Computed values

Calculations on CuO6WZn2 (P2_1/c) with r²SCAN+U yield a Neel temperature of 15 K, a mean field temperature of 32 K, a Curie Weiss temperature of -26 K, a magnon bandwidth of 18 meV, a fastest magnon speed of 11 km/s and a slowest magnon speed of 0.20 km/s.
With r²SCAN, we obtain for FeZr4 (I4/m) a log moment slope with log volume of 2.54 and a hydrostatic bulk modulus of 96.3 GPa.
With r²SCAN, we obtain for La2Ni4ZnSn3 (P-4m2) a states at the Fermi level per eV per atom of its element (La 5d) of 0.82, a states at the Fermi level per eV per atom of its element (La 4f) of 0.082, a states at the Fermi level per eV per atom of its element (Ni 3d) of 0.66, a states at the Fermi level per eV per atom of its element (Zn 3d) of 0.011, a states at the Fermi level per eV per atom of its element (Sn 5s) of 0.035 and a states at the Fermi level per eV per atom of its element (Sn 5p) of 0.49.
Calculations on AuGa4Ir3La2 (P-4m2) with r²SCAN yield a mean Bader charge (La) of 1.64 e, a mean Bader charge (Ir) of -1.35 e, a mean Bader charge (Au) of -0.80 e and a mean Bader charge (Ga) of 0.39 e.
With r²SCAN, we obtain for CoIrSi2Y (I-4m2) a shear modulus of 108 GPa, a Young's modulus of 268 GPa, a Poisson ratio of 0.24, a density of 8.49 g/cm³, a hydrostatic bulk modulus of 171 GPa and a universal anisotropy index of 0.11.
With r²SCAN+U, we obtain for Bi2ZnCoO6 (R3) a largest spin moment within a sphere of 0.16 μB.
Calculations on GdNi(SO4)(OH)3 (Pnma) with r²SCAN+U shifted to the HSE06 gap yield an onset of direct absorption at 1 per μm of 5.75 eV, a theoretical onset above band gap of 0.11 eV, an onset of direct absorption at 10 per μm of 6.49 eV, a direct absorption at 589 nm of 0.00 per μm and an efficiency of an ideal solar cell 0.5 μm thick by direct absorption of 0.0 %.
With r²SCAN, we obtain for LaCoAl (C2/m) a permittivity at 633 nm (ε1) of 4.3 and a permittivity at 633 nm (ε2) of 19.
Calculations on Fe2O14P4Pd (P2_1/c) with r²SCAN+U yield a theoretical band gap of 1.9 eV.
Calculations on Ru2Sc3Y (P4/mmm) with r²SCAN yield a reflectance (450 nm) of 45 %, a reflectance (550 nm) of 46 %, a reflectance (633 nm) of 48 % and a reflectance (650 nm) of 51 %.
Calculations on Al6Am4O12Te (I-43m) with r²SCAN yield an other spins edge below the valence band top of 3.10 eV and an other spins edge above the conduction band bottom of 0.38 eV.
Calculations on F6Fr2IrRb (Fm-3m) with r²SCAN shifted to the HSE06 gap yield a refractive index at long wavelengths of 1.59, an electronic permittivity of 2.54, a refractive index at 589 nm of 1.61, a Abbe number of 74, an onset of direct absorption at 1 per μm of 6.89 eV and a theoretical onset above band gap of 2.36 eV.
With HSE, we obtain for Cl2CrI2Rb2 (Cmce) a theoretical band gap of 2.9 eV.
With r²SCAN+rVV10, we obtain for (SOF3)(AsF6) (Pnma) an energy of formation of -2.0 eV/atom.
With r²SCAN, we obtain for AlBeLa3S7 (P6_3) an electron mass (in the ab plane) of 0.98 m_e and an electron mass (along c) of 2.4 m_e.
With r²SCAN, we obtain for NiZn (C2/m) an electrons per atom (filled shells, Ni 3d) of 9.0, a band centre from the Fermi level (filled shells, Ni 3d) of -1.68 eV, an electrons per atom (filled shells, Zn 3d) of 10 and a band centre from the Fermi level (filled shells, Zn 3d) of -7.48 eV.